Cr23C6-type Fe₂₃B₆
functional: DFT-r2SCAN
largest atomic moment: 3.08 μB
magnetisation: 2.21 T
size of the spin polarisation at Fermi level: 37 %
lead of parallel spins over the best other order: 51 meV per magnetic atom
experiment: saturation magnetisation 1.7 T (298 K)

GaHf4S8 in R-3m
functional: DFT-r2SCAN
energy of the cheapest swap of two unlike atoms: 2.18 eV

orthorhombic Sn₃Ga₅In₇Zr₅ in F222
functional: DFT (LDA)
shear modulus: 68 GPa
Young's modulus: 168 GPa

trigonal Al₃Zn₃Dy₄As₉ in P-3m1
functional: DFT-r2SCAN
bulk modulus: 64 GPa

orthorhombic AuNb₂N in Cmcm, (010)-oriented surface
functional: DFT-r2SCAN
work function: 4.69 eV

hexagonal LaCa₃N₃ in P6₃/mmc, (10-10)-oriented surface
functional: DFT-r2SCAN
surface energy: 0.90 J/m2

orthorhombic InTlF₄ in Pbcm
functional: DFT-r2SCAN
energy of formation: -2.55 eV/atom

tetragonal BeZn₃Te₄ in I-42m
functional: r2SCAN+rVV10
density: 5.59 g/cm³
energy above competing phases: 6 meV/atom
cohesive energy: 2.88 eV/atom

hexagonal HfNaS₂ in P6₃/mmc
functional: DFT-r2SCAN
density: 5.64 g/cm³
energy above competing phases: 54 meV/atom
cohesive energy: 5.00 eV/atom
states at Fermi level: 0.33 per eV per atom

hexagonal vanadium monosulfide in P6₃/mmc, start: r²SCAN
functional: DFT (r2SCAN)
band gap of the r2SCAN run from which G0W0 starts: 1.23 eV

Nb4KrF22 in P1
functional: r2SCAN+rVV10
volume: 14.6 Å³/atom

orthorhombic ZrAgCsS₃ in Cmcm
functional: DD-r2SCANH with spin-orbit coupling
excess of the least direct gap over the band gap by DD-r2SCANH: 0.00 eV

Ba2NbSi2 in Ibam
functional: r2SCAN+rVV10
net moment: 0.00 μB/atom

monoclinic Dy₅AsS₅ in C2/m, neutral vacant S site (Va_S)
functional: DFT-r2SCAN
remark: 4f moments left out
change of the net moment by a vacancy: 0.00 μB

La2SiO in R-3m, (10-11) surface
functional: DFT-r2SCAN
work function: 2.34 eV

CuF3 in Fd-3m
functional: DFT-r2SCAN
density: 3.25 g/cm³
energy above competing phases: 26 meV/atom
cohesive energy: 3.27 eV/atom